{"formula": "monoclinic SbSe₂", "sg": "No. 12", "case": "carriers: holes, level: amset, length: 16, thickness: 5, oxide: 1, gates: 2, supply: 0.7, off: -8", "xc": "r2SCAN meta-GGA", "sub-threshold swing of the p-MOSFET [mV per decade]": 297, "drain-induced barrier lowering (DIBL) of the p-channel transistor [mV/V]": 1632, "μ_p along the channel [cm²/Vs]": 166, "polar optical phonon scattering rate of holes in the channel [per ps]": 65.6}